compound & symmetry & system & theory & remark & result \\
\hline
cubic MgPd2Al & Fm-3m & - & PET-OMat-S (machine-learned potential) & - & ΔHf -0.82 eV per atom \\
rhombohedral NaAsTe2 & R-3m & - & PBEsol & doubtful & average high-frequency dielectric constant 19.84; lattice thermal conductivity at 300 K, averaged over x, y and z 1.691 W/mK; lattice thermal conductivity κ⊥ (normal to c) at 300 K 2.025 W/mK; lattice thermal conductivity κL along c at 300 K 1.025 W/mK; isotopically pure lattice thermal conductivity κ_pure at 300 K, averaged over x, y and z 1.704 W/mK; static refractive index n(0) averaged over directions 4.454 \\
Li2Al2Se3Te & C2 & - & r2SCAN & - & average nearest-neighbor distance at the 4-coordinate Al site 2.454 angstrom \\
triclinic Ta3NbN4O4 & P1 & - & optPBE-vdW & - & atomic volume 11.0 Å³ per atom \\
Sc2NiBi & Amm2 & - & PBEsol & - & vt (polycrystal) 2.449 km/s; elastic-constant Debye temperature TD 297.1 K \\
trigonal InAlN2 & P3m1 & P = 2.5 GPa & r2SCAN & - & volume strain εV -1.436 % \\
monoclinic CaTlSbBr2F4 & C2 & - & HSE06+BSE & - & exciton binding energy (lowest direct state) 0.979 eV; first bright exciton energy EX 2.989 eV; refractive index at λ = 589 nm from the Bethe–Salpeter equation 2.275 \\
tetragonal SrNiGaGe2 & I4mm & at the lattice parameters of SrNiSnGe2 & BEEF-vdW & - & N(E) within ~0.2 eV of EF 0.391 states/eV per atom \\
LiHg2BSe4 & I-4 & - & SOGGA11-X & - & computed energy gap 3.21 eV \\
MgCu2In2S5 & Cm & +3% biaxial strain in the (010) plane & HSE06 & - & atomic volume 22.7 Å³ per atom \\
Cu2Te2S & C2/m & +1.5% biaxial strain in the (001) plane & HSE06 & - & N(E) within ~0.2 eV of EF 0.276 states/eV per atom; strain energy per atom 1.680 meV atom⁻¹; average in-plane stress (σxx + σyy)/2 (tensile > 0) 0.707 GPa \\
orthorhombic SnGeO4 & Pmmm & [100] axis strained uniaxially by +1.5% & r2SCAN & without LO-TO splitting & highest-frequency Γ mode without LO–TO splitting 861 cm-1 \\